a mean-field microkinetic model on optB88-vdW//rev-vdW-DF2 (worse than guessing on published processes) run on thermal ALD of NiSi on Ni/Si-terminated NiSi(111) from Ni(dmap)2, then SiH4, doses: 10 Pa for 2 s then 100 Pa for 10 s, with 5 s purges, dmap: 1-dimethylamino-2-propoxide (remark: this model missed its lab check; the precursor already loosens a ligand as it lands; the model has no sink for the precursor's carbon, so any that stays limits growth; saturation is unsure, as dense layers rebuild the surface; no growth of NiSi, with solid C favoured; that may be false, as this functional puts deposition too far uphill; not yet steady) finished: net areal density of Ni atoms added per cycle at 200 °C = 0.012 atoms/nm², net areal density of Si atoms added per cycle at 200 °C = 0.025 atoms/nm²
a mean-field microkinetic model on optB88-vdW//rev-vdW-DF2 (worse than guessing on published processes) run on thermal ALD of NiSi2 on Si-terminated NiSi2(111) from Ni(tmeda)Cl2, then SiHCl3, then H2, doses: 10 Pa for 2 s then 100 Pa for 10 s then 100 Pa for 10 s, with 5 s purges, tmeda: tetramethylethylenediamine (remark: this model missed its lab check; growth from the precursor alone may be false; the model has no sink for the precursor's carbon, so any that stays limits growth; some by-products' volatility is assumed; saturation is unsure, as dense layers rebuild the surface; self-limited growth, off the film's composition) finished: net areal density of Ni atoms added per cycle at 300 °C = 3.9 atoms/nm², net areal density of Si atoms added per cycle at 300 °C = 2.0 atoms/nm²
a mean-field microkinetic model on optB88-vdW//rev-vdW-DF2 (worse than guessing on published processes) run on thermal ALD of Ni2Si on Ni-terminated δ-Ni2Si(100) (axes b < a < c) from Ni(CH2CHCH2)Cp, then Si2Cl6, then H2, doses: 10 Pa for 2 s then 100 Pa for 10 s then 100 Pa for 10 s, with 5 s purges (remark: this model missed its lab check; growth from the precursor alone may be false; the precursor already loosens a ligand as it lands; the model has no sink for the precursor's carbon, so any that stays limits growth; self-limited growth, off the film's composition) finished: net areal density of Ni atoms added per cycle at 100 °C = 0.80 atoms/nm², net areal density of Si atoms added per cycle at 100 °C = 0.013 atoms/nm²